{"formula": "O vacancy with 2 neighboring O replaced by 2 N, near the a-HfO2/a-In3GaZn2O8 interface", "case": "0.1 Å into the a-HfO2 from interface 1", "xc": "HISS", "remark": "one site in one model; the defect moves or rebonds away from this site; an unsure charge correction; the same calculation in HSE06 missed its lab check", "transition level above valence band of amorphous In3GaZn2O8 (+4/+3) [eV]": 1.78}
{"formula": "aluminum substituting for indium together with added hydrogen near the amorphous Al2O3/amorphous In3GaZn2O8 interface", "case": "0.1 Å into the a-Al2O3 from interface 1", "xc": "HISS", "remark": "one site in one model; a metastable level in HSE06; its depth differs with its charge; the same calculation in HSE06 missed its lab check", "transition level above valence band of amorphous In3GaZn2O8 (+3/+2) [eV]": 1.62}